Computed values

tetragonal EuSi$_{2}$ (europium disilicide) (I4$_{1}$/amd) / GGA-PBE / net magnetic moment 2.3 μB per atom
VSnS$_{4}$, two-dimensional structure, -2% uniaxial strain in its plane, at right angles to a shortest lattice vector / GGA-PBEsol / net magnetic moment 0.1 μB per atom
tetragonal RhCoAl$_{2}$ (P4/mmm) / r²SCAN / net magnetic moment 0.1 μB per atom
orthorhombic TiBrCl (Fddd) / LDA / net magnetic moment 0.7 μB per atom
tetragonal TaVSe$_{5}$ (I4mm) / RPBE / net magnetic moment 0.1 μB per atom
Co3NiCu3Hg (P-6m2) / LAK / net magnetic moment 0.8 μB per atom
CrCoBr4 (Cmmm), at 2 GPa / r²SCAN / net magnetic moment 0.2 μB per atom
BiRuLa2O6 (R3), at 7.5 GPa / HSE06 / net magnetic moment 0.1 μB per atom
tetragonal Ba$_{3}$ZrOsO$_{7}$ (I4mm) / GGA-PBEsol / net magnetic moment 0.0 μB per atom
trigonal TiSnS$_{3}$Se (P3m1) / GGA-PBE (remark: doubtful: the smearing may have much effect on the result) / net magnetic moment 0.0 μB per atom
hexagonal SbVS$_{4}$ (P$\bar{6}$m2) / LDA / net magnetic moment 0.1 μB per atom
hexagonal GdFe$_{4}$B (P6/mmm) / PBE+U / net magnetic moment 0.1 μB per atom
orthorhombic Mn$_{2}$Fe$_{2}$N (Cmmm), -2.25% uniaxial strain along [001], other dimensions held / optB88-vdW / net magnetic moment 1.1 μB per atom
orthorhombic Fe$_{2}$AlO$_{4}$ (Imma), on the lattice of V2AlO4 / r²SCAN / net magnetic moment 1.3 μB per atom
orthorhombic TiCoCuAl (Pmmm), on the lattice of TiCoPtAl / revPBE / net magnetic moment 0.1 μB per atom
wurtzite MnTe (P63mc), at 3 GPa / GGA-PBE / net magnetic moment 2.5 μB per atom